formula	symmetry	system	method	remark	result
sixth transition state in the aqueous cleavage of the Si-N bond of Si(NH2)F2-NH2 (a cluster model of silicon nitride) by F⁻	-	3 further explicit waters, etchant at 1 mol/L, associative path; at this point: H transfer	B3LYP-D4/C-PCM	-	d(Si–N) for the bond to the leaving group 1.992 Å; imaginary frequency (absolute value) 855 1/cm
reaction Ni(iPr-amd)2* → Ni(CH3CH(CH2)NC(CH3)NCH(CH3)CH3)(iPr-amd)* + H* on Al/Ni-terminated NiAl(110) precovered with 2.4 CH3 per nm²	-	1.64 nm² cell, iPr-amd: N,N'-diisopropylacetamidinate	r2SCAN+rVV10//rev-vdW-DF2	the same calculation in rev-vdW-DF2 missed its lab check on clean surfaces' barriers; any barrier to entering the layer is left out	energy of the activated complex relative to the reactant in the gas phase -0.43 eV
amorphous In-Ga-Zn oxide (In:Ga:Zn = 1:2:1)	-	O atom (bonded to 1 In and 2 Ga; 3.41 Å from the defect) at interstitial H (charge -1; as a hydroxyl; nearest metals Ga at 2.5 Å, Ga at 2.6 Å, Zn at 2.6 Å, In at 2.8 Å and Ga at 2.8 Å)	r²SCAN	not checked against measurements; a learned potential made the glass; it may ionize in a larger cell; metals trap two of the electrons, and in HSE06 such forms are almost never as stable as charge +1; without the cell's charged background, about 0.2 eV higher per unit of positive charge; with the core hole its sign may differ	O 1s binding energy shift without final-state effects, relative to the O average in the defect-free film -0.29 eV; ΔE<sub>B</sub>(O 1s, initial state) with respect to the same site in the defect-free cell -0.19 eV
acid dissociation [Ga(C<sub>6</sub>H<sub>5</sub>O<sub>2</sub>)(H<sub>2</sub>O)<sub>4</sub>]²⁺ ⇌ [Ga(C<sub>6</sub>H<sub>4</sub>O<sub>2</sub>)(H<sub>2</sub>O)<sub>4</sub>]⁺ + H⁺ in water	-	ligand, in any protonation state: catecholate	ωB97M-V/SMD//B3LYP-D4 with 12 explicit outer waters plus a DLPNO-CCSD(T) correction found without them	the same calculation in ωB97M-V/SMD missed its lab check; the method's mean absolute error on like measurements is 1.9 log units	acidity constant pK_a at 25 °C -2.4
*N<sub>2</sub>H<sub>4</sub> → *NH<sub>2</sub>NH + *H on Mo(110) predosed with bromine to 3.6 atoms nm⁻²	-	A = 1.12 nm²	RPBE//rev-vdW-DF2	-	energy barrier for the surface reaction from the adsorbed initial state 0.68 eV; reverse activation barrier from the separately adsorbed products 1.57 eV; difference in gas-referenced transition-state energy between the covered and clean surfaces (covered − clean) 0.07 eV
wurtzite GaN with B on 16.7% of the cation sites	-	stress-free, one quasi-random Ga40B8N48 cell	LDA	not checked against measurements	lattice parameter a 3.049 Å; c-axis lattice parameter 4.984 Å
the gas-phase reaction Al(CH3CH(CH2)CH3)I2 → Al(CH3CH(CH2)CH3)I + I	-	-	a collision-limit estimate on CCSD(T)//PBE0-D3(BJ) with Lindemann falloff	not checked against measurements	upper bound on the rate constant as log10(k/s⁻¹), 300 °C, 100 Pa N<sub>2</sub> -14.6
gaseous GeMe3(NSi2H6)	-	name: (disilylamino)trimethylgermane	binary-encounter-Bethe (BEB) theory on Hartree-Fock orbitals with an ωB97M-V threshold	not checked against measurements	ionization rate constant K<sub>iz</sub> for Maxwellian electrons at T<sub>e</sub> = 2 eV 4.5e-16 m³/s; ionization rate constant K<sub>iz</sub> for Maxwellian electrons at T<sub>e</sub> = 3 eV 3.9e-15 m³/s; ionization rate constant K<sub>iz</sub> for Maxwellian electrons at T<sub>e</sub> = 5 eV 2.7e-14 m³/s; ionization rate constant K<sub>iz</sub> for Maxwellian electrons at T<sub>e</sub> = 10 eV 1.5e-13 m³/s
molecular O<sub>2</sub> at an interstitial site in a-Ga-Zn-O (Ga:Zn atomic ratio 1:2)	-	next to a void, where at charge 0 it settles as triplet-state O<sub>2</sub>, both O atoms lacking metal bonds, Fermi level at the bottom of the conduction band, O<sub>2</sub> gas as the reference state	HSE06 (relaxed in HSE06)	a learned potential made the glass; not checked against measurements, and a related check on crystals missed; without dispersion; one site in one model	E<sub>form</sub>, charge state 0 1.11 eV; E<sub>form</sub>, charge state -2 -0.14 eV
ThCr2Si2-type Ru<sub>2</sub>BaAs<sub>2</sub>	-	r²SCAN geometry	LAK	-	average carrier speed at the Fermi level 4.90 ×10⁵ m/s
substitutional Ru on the W site in amorphous W<sub>36</sub>Si<sub>14</sub>N<sub>50</sub>	-	mean value over the sites sampled	PBEsol on r2SCAN geometries	not checked against measurements; a learned potential made the glass; the glass settled further at some sites	E<sub>sub</sub> (vs. bulk Ru and bulk W) 0.16 eV
1T-SnS<sub>2</sub> (monolayer, free-standing), defect: Cu adatom	-	-	HSE	such sites, shapes and spins missed their lab check	M<sub>tot</sub> (spin only, q = +2) 1 Bohr magnetons; Cu–S bond length to the nearest neighbor (q = +2) 2.21 Å; Cu height above the top atomic layer in charge state +2 1.13 Å; Bader charge of the Cu atom in charge state +2 0.74 e; M<sub>tot</sub> (spin only, q = +1) 0.0 Bohr magnetons; Cu–S bond length to the nearest neighbor (q = +1) 2.21 Å
InGaZnO4	P2/m	Li on Zn's site next to a vacancy of O, with its cations ordered, on the O site with 3 In + 1 Zn neighbours at a mean 2.12 Å, net spin 1 μB at charge 0 and 0 μB at charge -1	HISS	one charge is never the lowest (negative U); this method missed its lab check	transition level ε(0/1-) measured from the VBM 3.53 eV; transition level ε(0/1-) measured down from the CBM 0.51 eV
surface step C<sub>2</sub>H<sub>5</sub>* + O* → CH<sub>3</sub>CH* + OH* on the (110) face of tungsten	-	-	optB88-vdW//rev-vdW-DF2	not checked against measurements	ΔE<sub>rxn</sub> (species adsorbed separately) 0.82 eV
gas-phase dissociation TaCl(OEt) → Ta(OEt) + Cl	-	-	PBE0-D3(BJ)//ωB97X-D3(BJ)	not checked against measurements; a ground state's spin is unsure	BDE at 0 K 5.42 eV
reaction Hf(N(CH3)2)* + H* → Hf* + HN(CH3)2* on Si-terminated HfSi(210) (axes b < c < a)	-	-	rev-vdW-DF2	this method puts whole depositions too far uphill	ΔE<sub>rxn</sub> (species adsorbed separately) 0.66 eV
α-germanium telluride	-	argon in an interstitial position	r2SCAN+rVV10 with HSE06 band edges	the carriers may be the host's own; a charge may not be stable; a lower state may be missing; the guest may have taken a host atom's site; a further charge may be stable; this method missed its lab check	highest stable defect charge state 0.00 e; q<sub>min</sub> (lowest stable charge state) -2 e
amorphous Si3N4 with 4.3 NH2 and 4.3 NH per nm²	-	p-toluidine adsorbed, 1.16 nm² cell	rev-vdW-DF2//r2SCAN+rVV10	not checked against measurements; one patch of a glass that a learned potential made; the slab has a lower form	adsorption energy of the intact molecule, negative when bound -0.83 eV
3R-MoS2	R3m	Co on Mo's site	DD-RSH-CAM	this method missed its lab check on levels	zero-phonon line for hole capture in charge state -2 0.84 eV; d<sub>FC</sub> (hole capture, initial charge state -2) 0.07 eV; emission peak energy for radiative hole capture in charge state -2 0.77 eV; spectral width of the emission at T = 300 K (h⁺ capture, initial q = -2) 0.14 eV
one silver atom on an unsupported 1T-phase HfS<sub>2</sub> monolayer with one sulfur vacancy on the upper side	-	-	HSE06+rVV10 on r2SCAN+rVV10 geometries	not checked against measurements	penetration barrier from above, relative to the landing site 3.37 eV; penetration barrier from below, relative to the landing site 1.22 eV
BN (boron nitride)	F-43m, cubic	hydrogen–carbon complex (H<sub>i</sub>–C<sub>N</sub>), in the q = 0 charge state	r²SCAN	such values missed their lab check	average change in nitrogen 1s binding energy from its perfect-crystal value for 2 atoms 2.2 Å from the defect center (initial-state approximation) 0.15 eV; average change in nitrogen 1s binding energy from its perfect-crystal value for 2 atoms 2.3 Å from the defect center (initial-state approximation) 0.12 eV; average change in nitrogen 1s binding energy from its perfect-crystal value for 2 atoms 2.9 Å from the defect center (initial-state approximation) -0.12 eV; average change in nitrogen 1s binding energy from its perfect-crystal value for 2 atoms 3.0 Å from the defect center (initial-state approximation) -0.10 eV
scission of surface-bound CH<sub>3</sub>N(CH<sub>3</sub>)CH<sub>2</sub>CHCH<sub>2</sub> into surface-bound N(CH<sub>3</sub>)<sub>2</sub> and CH<sub>2</sub>CHCH<sub>2</sub> on the Al termination of θ-CuAl<sub>2</sub>(001)	-	-	rev-vdW-DF2	this method missed its lab check	energy barrier for the surface reaction from the adsorbed initial state 0.91 eV; energy of the activated complex relative to the reactant in the gas phase -1.02 eV
non-crystalline In-Zn oxide of metal composition In:Zn = 1:3	-	In atom (neighbours O at 2.14, 2.17, 2.17, 2.23, 2.30 and 2.35 Å; nearest metal Zn at 3.06 Å; 4.6 Å from the defect) at an O vacancy (charge +1; the missing O was bonded to 1 In and 3 Zn; nearest metals Zn at 1.9 Å, Zn at 1.9 Å, Zn at 2.5 Å, In at 2.6 Å and In at 3.3 Å)	HSE06 on r2SCAN geometries	not checked against measurements; a learned potential made the glass; it may ionize in a larger cell; this method's Ga and In couplings were 30 to 70% too small in two measured radicals; the isotropic part lacks core polarization; this form is never the stable one in HSE06	isotropic part of the ¹¹⁵In hyperfine tensor 69.9 MHz; ¹¹⁵In HFCC (smallest-magnitude principal component) 69.1 MHz; principal hyperfine parameter A<sub>ii</sub> of ¹¹⁵In (second largest in magnitude) 69.4 MHz; largest-magnitude principal value of the ¹¹⁵In hyperfine tensor 71.1 MHz
unimolecular decomposition of MoCl<sub>2</sub>(g) to MoCl(g) and Cl(g)	-	-	B2GP-PLYP-D3(BJ)//ωB97X-D3(BJ)	not checked against measurements	BDE at 0 K 3.95 eV